a-SiO₂ (4.1 OH/nm²), C atom (in a molecule with no bond to the surface; bonded to 2 H, N and C; one of 4 alike) of intact adsorbed Zr(NEtMe)4, adsorbed at a surface density of 0.69 × 10¹⁴ per cm² by HSE06 ΔSCF on r2SCAN+rVV10 geometries (remark: not checked against measurements; one small patch, and a learned potential made the glass; the surface is metastable, as it has a lower form; at best metastable, as a reacted form is lower) => core-level C 1s binding-energy shift (relative to C bonded to 2 H, N and C in gaseous Zr(NEtMe)4) 0.13 eV